At the PBEsol level, a substitutional In impurity at the Ag site (In$_{Ag}$) in Cu$_{6}$Ag [#148] (sublattice concentration 1/4) shows a substitution energy of -0.24 eV.

According to HSE06, CdPb$_{4}$S$_{3}$Se$_{2}$ [#160] has a formation energy of -0.58 eV/atom.

According to PBEsol+U, a substitutional Sb impurity at the Zn site (Sb$_{Zn}$) (site 1 of 2) in Zn$_{2}$BeMgTe$_{4}$ [#156] (sublattice concentration 1/8) has a net spin moment of the cell of 1 μB and a largest spin moment on one atom of 0.216 μB.

At the PBEsol level, TlLi$_{2}$Cl$_{3}$ [#115] shows a mean electron effective mass of 0.45 m_e.

According to PBEsol, a (010) slab of Zn$_{3}$NiY [#11] (film thickness 6.0 Å) has a work function of 3.73 eV.

At the HSE06 level, a substitutional La impurity at the Y site (La$_{Y}$) in yttrium orthoaluminate perovskite (sublattice concentration 1/8) shows a substitution energy of 0.64 eV.

According to HSE06+D3, Sb substituting for Se (site 3 of 3) in Si2SSe3 [Cm] (1 in 18) has a lattice constant a of 12.02 Å, a lattice constant b of 5.795 Å, a lattice constant c of 5.757 Å, a mean distance from the doped site to its 2 nearest neighbours of 2.564 Å and a change in volume per atom of 0.657 %.

According to r2SCAN, a (100) slab of tungsten digermanide [#62] (film thickness 9.5 Å) has a density of states within about 0.2 eV of the Fermi level of 0.629 states/eV per atom.

At the PBEsol level, a substitutional Au impurity at the Co site (Au$_{Co}$) (site 2 of 3) in Co$_{3}$RuSr$_{2}$Ge$_{4}$ [#21] (sublattice concentration 1/9) (remark: doubtful: it relaxed to a cell whose proportions differ from the given one's by over 8%) shows a density of states within about 0.4 eV of the Fermi level of 0.591 states/eV per atom, a spin polarisation near the Fermi level of 4.30 %, a net spin moment of the cell of 1.895 μB and a largest spin moment on one atom of 0.726 μB.

According to PET-OMAD-S (machine-learned potential), a substitutional Al impurity at the In site (Al$_{In}$) (site 3 of 3) in ordered Sc$_{0.375}$In$_{0.375}$Ga$_{0.25}$N [#6] (sublattice concentration 1/6) has a substitution energy of -2.77 eV.

According to BEEF-vdW, ScZrBi [I4/mmm] has a density of states within about 0.4 eV of the Fermi level of 0.986 states/eV per atom.

According to HSE06, a substitutional S impurity at the As site (S$_{As}$) in AlIn$_{2}$As$_{2}$Sb [#119] (sublattice concentration 1/10) (remark: doubtful: it includes the strain energy of another functional's geometry) has a substitution energy of 0.57 eV.

According to rVV10, a 2D sheet of SnTaS$_{4}$ [#12] (layer count 3) (remark: doubtful) has a work function of 5.83 eV.

According to LDA, a neutral Zr vacancy (site 2 of 2) in Zr6C3O2 [C2/m] (33-atom cell) has a density of states within about 0.4 eV of the Fermi level of 0.298 states/eV per atom.

According to PBEsol, La4PdZn [P4/mcc] has an elastic constant C33 of 41.56 GPa, an elastic constant C44 of 10.79 GPa, a Poisson's ratio (Hill average) of 0.391, a longitudinal speed of sound in a polycrystal of 2.786 km/s, a transverse speed of sound in a polycrystal of 1.179 km/s and an elastic Debye temperature of 131.4 K.

At the MGGAC level, the (100) surface of Pt5Cu4 [I4/mmm] (8.1 Å film) shows a density of states within about 0.2 eV of the Fermi level of 0.879 states/eV per atom.

At the r2SCAN level, the (110) surface of IrRhZnAl [F-43m] (4.2 Å film) shows a mean distance to the nearest neighbour of 2.531 Å, a distance between the film's outermost nuclei of 2.465 Å and a shortest distance between two atoms of 2.504 Å.

According to rVV10, a sheet of Sb2SSeI2 [Pm] (2 layers) has a mean electron effective mass of 0.25 m_e.

According to HSE06, Cu$_{4}$YLaSi$_{4}$ [#65] has a formation energy of -0.62 eV/atom.

At the HSE06 level, a (100) slab of Rb$_{2}$HOCl [#11] (film thickness 12.5 Å) shows a surface energy of 0.17 J/m2.

According to mBEEF, a 2D sheet of AlCdCl$_{4}$ [#2] (1L nanosheet) has an ionization energy of 6.92 eV.

According to PET-MAD-S 1.6 (machine-learned potential), GaCdPd$_{6}$ [#187] (remark: doubtful: the cell and its end members may not have kept one structure) has an energy of mixing from Pd3Cd and Pd3Ga in the P63/mmc structure of 13.80 meV/atom.

According to HSE06, a substitutional Br impurity at the Se site (Br$_{Se}$) in SnAuScS$_{2}$Se [#63] (sublattice concentration 1/6) has a computed widest gap near the Fermi level of 0.756 eV and a computed gap between filled and empty levels of 0.000 eV.

According to LDA, a substitutional In impurity at the Al site (In$_{Al}$) (10-fold site) in Al$_{2}$Ni [#139] (sublattice concentration 1/20) (remark: doubtful: it includes the strain energy of another functional's geometry) has a substitution energy of 0.66 eV.